With harmonic transition-state theory on r²SCAN+rVV10//rev-vdW-DF2, we obtain for the elementary step NH3* + O* → NH2* + OH* on C49-phase TiSi2(021) with Si termination (axis order a < c < b) (remark: the same calculation in rev-vdW-DF2 missed its lab check on barriers) a log10(kf/s⁻¹) at 200 °C, per site at unit coverages of 12.4, a log10(kf/s⁻¹) at 300 °C, per site at unit coverages of 12.4, a log10(kf/s⁻¹) at 400 °C, per site at unit coverages of 12.4 and a lg(k_rev/s⁻¹) at 300 °C, site-normalised, unit coverages of 4.7.

With harmonic transition-state theory on r²SCAN+rVV10//rev-vdW-DF2, we obtain for the CH2C(CH2)O* + O* → CH2C(CH)O* + OH* step on the (111) surface of Cu (remark: the same calculation in rev-vdW-DF2 missed its lab check on barriers) a log10(kf/s⁻¹) at 200 °C, per site at unit coverages of 0.8, a log10(kf/s⁻¹) at 300 °C, per site at unit coverages of 2.9, a log10(kf/s⁻¹) at 400 °C, per site at unit coverages of 4.4 and a lg(k_rev/s⁻¹) at 300 °C, site-normalised, unit coverages of 6.3.

With harmonic transition-state theory on RPBE//rev-vdW-DF2, we obtain for WF2_ads → WF_ads + F_ads on silicon-terminated tetragonal WSi2(112) a log10 of the forward rate constant in s⁻¹ at 200 °C of 11.8, a log10 of the forward rate constant in s⁻¹ at 300 °C of 11.9, a log10 of the forward rate constant in s⁻¹ at 400 °C of 11.9 and a lg(k_rev/s⁻¹) at 300 °C, site-normalised, unit coverages of 0.0.

With harmonic transition-state theory on r²SCAN+rVV10//rev-vdW-DF2, we obtain for SiCl* + * → Cl* + Si* on Rh(111), with * a surface site (remark: the same calculation in rev-vdW-DF2 missed its lab check on barriers; the slab's lower magnetic state isn't used) a log10 of the forward rate constant in s⁻¹ at 200 °C of 4.2, a log10 of the forward rate constant in s⁻¹ at 300 °C of 5.6, a log10 of the forward rate constant in s⁻¹ at 400 °C of 6.7 and a lg(k_rev/s⁻¹) at 300 °C, site-normalised, unit coverages of 6.0.

With harmonic transition-state theory on r²SCAN+rVV10//rev-vdW-DF2, we obtain for the reaction SiH(CH3)3* → SiH(CH3)2* + CH3* on Co(0001) (remark: the same calculation in rev-vdW-DF2 missed its lab check on barriers; it probably has a faster way to split) a log10 of the forward rate constant in s⁻¹ at 200 °C of -0.6, a log10 of the forward rate constant in s⁻¹ at 300 °C of 1.3, a log10 of the forward rate constant in s⁻¹ at 400 °C of 2.7, a lg(k_rev/s⁻¹) at 300 °C, site-normalised, unit coverages of -7.9 and a log10 of the reaction probability per incident gas molecule at 300 °C of -9.9.

With harmonic transition-state theory on r²SCAN+rVV10//rev-vdW-DF2, we obtain for SiH decomposition (SiH* → H* + Si*) over O-modified Ru(0001) with 11.8 O adatoms per nm² (1.02 nm² cell) (remark: the same calculation in rev-vdW-DF2 missed its lab check on clean surfaces' barriers; the barrier may be too high, as the path starts above the reactants' lowest state) a log10 of the forward rate constant in s⁻¹ at 200 °C of 6.6, a log10 of the forward rate constant in s⁻¹ at 300 °C of 7.8, a log10 of the forward rate constant in s⁻¹ at 400 °C of 8.7 and a lg(k_rev/s⁻¹) at 300 °C, site-normalised, unit coverages of 11.8.

Calculations on the decomposition of surface-bound SiH3F to surface-bound SiH3 and fluorine adatom on Mo(321) with harmonic transition-state theory on rev-vdW-DF2 (remark: this method missed its lab check on barriers; it probably has a faster way to split; only an estimate, as no saddle converged) yield a log10 of the forward rate constant in s⁻¹ at 200 °C of 5.7, a log10 of the forward rate constant in s⁻¹ at 300 °C of 6.9, a log10 of the forward rate constant in s⁻¹ at 400 °C of 7.8, a lg(k_rev/s⁻¹) at 300 °C, site-normalised, unit coverages of -1.6 and a log10 of the reaction probability per incident gas molecule at 300 °C of 0.0.

With harmonic transition-state theory on optB88-vdW//rev-vdW-DF2, we obtain for the reaction CH2NH* → CHNH* + H* on Ni/Si-terminated NiSi(010) (axes b < a < c) (remark: the same calculation in rev-vdW-DF2 missed its lab check on barriers) a log10 of the forward rate constant in s⁻¹ at 200 °C of 3.5, a log10 of the forward rate constant in s⁻¹ at 300 °C of 5.3, a log10 of the forward rate constant in s⁻¹ at 400 °C of 6.6, a lg(k_rev/s⁻¹) at 300 °C, site-normalised, unit coverages of 6.6 and a log10 of the reaction probability per incident gas molecule at 300 °C of 0.0.